Simulation summary

## BaScCuSe<sub>3</sub> (Cmcm, no. 63), under uniaxial strain of -1.5% in the [100] direction
r²SCAN results
longest distance from Sc to its first shell of neighbours: 2.756 Å
mean transverse strain: 0.367 %

## ordered In<sub>0.6</sub>Sc<sub>0.4</sub>N (C2/m, no. 12), under uniaxial strain of +1% in the [001] direction
r²SCAN results
longest distance from Sc to its first shell of neighbours: 2.319 Å
mean transverse strain: -0.200 %

## ScTe<sub>2</sub> (Immm, no. 71)
r²SCAN results
longest distance from Sc to its first shell of neighbours: 3.183 Å

## Y<sub>6</sub>ScInN<sub>8</sub> (C2/m, no. 12), +1% biaxial strain parallel to (001)
r²SCAN results
longest distance from Sc to its first shell of neighbours: 2.357 Å
strain normal to the (001) plane: -0.539 %